BST 50/50 (BaSrTi2O6) [I4mm], P incorporated on the O sublattice (6-fold site), 1/24 substitution | PBEsol | substitution energy E_sub: 7.62 eV